Simulation summary

| Formula | Space group | System | experiment | Functional | Result |
|---|---|---|---|---|---|
| CaAuZn2Si | I4mm, No. 107 | under uniaxial strain of -1.2% in the [100] direction | - | GGA-PBEsol | lowest zone-center optical phonon frequency (negative if imaginary) 85.12 cm^-1 |
| Cd2Zn2SeTe3 | R3m, No. 160 | - | - | Stillinger-Weber (force field) | lowest zone-center optical phonon frequency (negative if imaginary) 38.79 cm^-1 |
| zirconium monotelluride | Pnma, No. 62 | using the TiTe cell parameters | - | r²SCAN | lowest zone-center optical phonon frequency (negative if imaginary) 71.17 cm^-1 |
| Hf3S3Se2Te | P3m1, No. 156 | - | - | r2SCAN+D3(BJ) | lowest zone-center optical phonon frequency (negative if imaginary) 17.63 cm^-1 |
| LiLa2CuO2S2 | P-4m2, No. 115 | - | - | r2SCAN+D4 | lowest zone-center optical phonon frequency (negative if imaginary) 73.05 cm^-1; average ε_∞ 5.792; n_avg (long-wavelength limit, mean over directions) 2.407; birefringence (n_e − n_o) -0.114 |
| m-lanthanum niobate | - | - | refractive index 2.087 (at 589 nm, least principal value) | GGA-PBEsol | lowest zone-center optical phonon frequency (negative if imaginary) 111.3 cm^-1; average ε_∞ 4.926; n_avg (long-wavelength limit, mean over directions) 2.219 |
| InAlAsSb | R3m, No. 160 | - | - | r²SCAN | lowest zone-center optical phonon frequency (negative if imaginary) 35.06 cm^-1 |
| Mg2AgInSe4 | I-42m | - | - | PET-OMat-S (machine-learned potential) | lowest zone-center optical phonon frequency (negative if imaginary) 43.76 cm^-1 |
| Rb2CdF2Cl2 | I4/mmm | - | - | WC | lowest zone-center optical phonon frequency (negative if imaginary) 52.96 cm^-1 |
| HfZr3In2 | P-3m1, No. 164 | - | - | HSE | lowest zone-center optical phonon frequency (negative if imaginary) 73.09 cm^-1 |
| TiRhP | F-43m, No. 216 | - | - | LDA | lowest zone-center optical phonon frequency (negative if imaginary) 288.0 cm^-1 |
| Ba2ScVO6 | Fm-3m, No. 225 | - | - | r²SCAN | lowest zone-center optical phonon frequency (negative if imaginary) 103.9 cm^-1; average lattice thermal conductivity at 300 K 4.517 W/(m K); mean phonon thermal conductivity κ_ph at 300 K, excluding phonon-isotope scattering 4.524 W/(m K) |
| WV2C2 | R-3m | - | - | GGA-PBEsol | lowest zone-center optical phonon frequency (negative if imaginary) 174.2 cm^-1 |
| MgCuP | P63mc, No. 186 | - | - | GGA-PBEsol | lowest zone-center optical phonon frequency (negative if imaginary) 113.7 cm^-1 |
| Ta2V3Mn | R-3m, No. 166 | using the Zr2V3Mn cell parameters | - | GGA-PBEsol | lowest zone-center optical phonon frequency (negative if imaginary) 131.8 cm^-1 |
| Ga2AlP2As | P3m1 | - | - | GGA-PBEsol | lowest zone-center optical phonon frequency (negative if imaginary) 66.83 cm^-1; average ε_∞ 10.50; n_avg (long-wavelength limit, mean over directions) 3.241 |
| Lu6N3S2O | C2/m, No. 12 | - | - | SevenNet-l3i5 (machine-learned potential) | lowest zone-center optical phonon frequency (negative if imaginary) 77.57 cm^-1 |
| PbGe2Cl6 | C2/m, No. 12 | - | - | GGA-PBEsol | lowest zone-center optical phonon frequency (negative if imaginary) -34.37 cm^-1; average ε_∞ 3.195; n_avg (long-wavelength limit, mean over directions) 1.787 |
| Pb3Ta2O8 | R-3m, No. 166 | - | - | MACE-MPA-0 (machine-learned potential) | lowest zone-center optical phonon frequency (negative if imaginary) -83.28 cm^-1 |
| Sc3C2 | R-3m | - | - | PET-OMat-S (machine-learned potential) | lowest zone-center optical phonon frequency (negative if imaginary) 109.2 cm^-1 |
| Ti3GaAl2 | Cmmm, No. 65 | - | - | HSE | lowest zone-center optical phonon frequency (negative if imaginary) 173.8 cm^-1 |
| ScAl2Si | Cmcm | - | - | GGA-PBEsol | lowest zone-center optical phonon frequency (negative if imaginary) 130.4 cm^-1; EPC constant λ 0.386; average distance an electron travels between collisions at 300 K 6.857 nm |
| damiaoite (PtIn2) | - | biaxially strained by +2.4% in the (111) plane, cell otherwise fixed | - | PET-OMAD-S (machine-learned potential) | lowest zone-center optical phonon frequency (negative if imaginary) 118.3 cm^-1 |
| Al5N2As3 | Imm2, No. 44 | - | - | r²SCAN | lowest zone-center optical phonon frequency (negative if imaginary) 94.54 cm^-1 |